{"formula": "gaseous MeCpH⁺", "case": "doublet, cation of: 1-methylcyclopentadiene", "xc": "ωB97X-D3(BJ)", "Hirshfeld fragment charge q(CH3) [e]": 0.20, "q_Hirshfeld of the C atom not bonded to H [e]": 0.13, "minimum Hirshfeld group charge q(CH) [e]": 0.14, "most positive Hirshfeld fragment charge of any CH unit [e]": 0.21, "Hirshfeld fragment charge q(CH2) [e]": 0.18, "CH3 group Hirshfeld spin population": 0.08}
{"formula": "gaseous MeNHNH2", "case": "name: methylhydrazine", "xc": "ωB97X-D3(BJ)", "Hirshfeld fragment charge q(CH3) [e]": 0.04, "Hirshfeld fragment charge q(NH) [e]": -0.05, "Hirshfeld fragment charge q(NH2) [e]": 0.01}
{"formula": "gaseous nBuOH", "case": "name: 1-butanol", "xc": "ωB97X-D3(BJ)", "Hirshfeld fragment charge q(CH3) [e]": 0.00, "minimum Hirshfeld group charge q(CH2) [e]": 0.00, "most positive Hirshfeld fragment charge of any CH2 unit [e]": 0.07, "Hirshfeld fragment charge q(OH) [e]": -0.08}
{"formula": "gaseous SMe", "case": "name: methanethiyl radical", "xc": "ωB97X-D3(BJ)", "Hirshfeld fragment charge q(CH3) [e]": 0.04, "Hirshfeld atomic charge of S [e]": -0.04, "CH3 group Hirshfeld spin population": 0.10, "Hirshfeld spin population on the S atom": 0.90}
{"formula": "gaseous tfac⁻", "case": "singlet, anion of: the neutral radical of the trifluoroacetylacetonato ligand", "xc": "ωB97X-D3(BJ)", "Hirshfeld fragment charge q(CH3) [e]": -0.02, "lowest Hirshfeld net atomic charge for carbon with no bonded hydrogen neighbour [e]": 0.00, "maximum Hirshfeld charge q of an individual C atom lacking a bond to H [e]": 0.19, "Hirshfeld atomic charge of each O [e]": -0.36, "Hirshfeld fragment charge q(CH) [e]": -0.19, "Hirshfeld atomic charge of each F [e]": -0.11}
{"formula": "gaseous EtCpH", "case": "name: 1-ethylcyclopentadiene", "xc": "ωB97X-D3(BJ)", "Hirshfeld fragment charge q(CH3) [e]": 0.01, "minimum Hirshfeld group charge q(CH2) [e]": 0.02, "most positive Hirshfeld fragment charge of any CH2 unit [e]": 0.05, "q_Hirshfeld of the C atom not bonded to H [e]": -0.02, "minimum Hirshfeld group charge q(CH) [e]": -0.03, "most positive Hirshfeld fragment charge of any CH unit [e]": -0.02}
{"formula": "gaseous EtCp⁻", "case": "singlet, anion of: ethylcyclopentadienyl radical", "xc": "ωB97X-D3(BJ)", "Hirshfeld fragment charge q(CH3) [e]": -0.05, "Hirshfeld fragment charge q(CH2) [e]": -0.05, "q_Hirshfeld of the C atom not bonded to H [e]": -0.14, "net Hirshfeld charge on each CH fragment [e]": -0.18}
{"formula": "gaseous AcOH", "case": "name: acetic acid", "xc": "ωB97X-D3(BJ)", "Hirshfeld fragment charge q(CH3) [e]": 0.09, "q_Hirshfeld of the C atom not bonded to H [e]": 0.19, "Hirshfeld fragment charge q(OH) [e]": 0.01, "q_Hirshfeld of the O atom not bonded to H [e]": -0.29}
{"formula": "gaseous C2H5Cl⁺", "case": "doublet, cation of: chloroethane", "xc": "ωB97X-D3(BJ)", "Hirshfeld fragment charge q(CH3) [e]": 0.28, "Hirshfeld fragment charge q(CH2) [e]": 0.26, "Hirshfeld atomic charge of Cl [e]": 0.46, "CH3 group Hirshfeld spin population": 0.21, "CH2 group Hirshfeld spin population": 0.13, "Hirshfeld spin population on the Cl atom": 0.66}
{"formula": "gaseous MeNO2", "case": "name: nitromethane", "xc": "ωB97X-D3(BJ)", "Hirshfeld fragment charge q(CH3) [e]": 0.19, "Hirshfeld atomic charge of N [e]": 0.21, "Hirshfeld atomic charge of each O [e]": -0.20}
{"formula": "gaseous nBuSH⁺", "case": "doublet, cation of: 1-butanethiol", "xc": "ωB97X-D3(BJ)", "Hirshfeld fragment charge q(CH3) [e]": 0.11, "minimum Hirshfeld group charge q(CH2) [e]": 0.08, "most positive Hirshfeld fragment charge of any CH2 unit [e]": 0.16, "Hirshfeld fragment charge q(SH) [e]": 0.56, "CH3 group Hirshfeld spin population": 0.14, "Hirshfeld spin population per CH2 group (minimum value)": 0.03}
{"formula": "gaseous i-C3F7OCH3", "case": "name: heptafluoroisopropyl methyl ether", "xc": "ωB97X-D3(BJ)", "Hirshfeld fragment charge q(CH3) [e]": 0.15, "Hirshfeld atomic charge of O [e]": -0.16, "lowest Hirshfeld net atomic charge for carbon with no bonded hydrogen neighbour [e]": 0.11, "maximum Hirshfeld charge q of an individual C atom lacking a bond to H [e]": 0.23, "lowest Hirshfeld partial charge on any F atom [e]": -0.09, "maximum Hirshfeld atomic charge q_max(F) [e]": -0.08}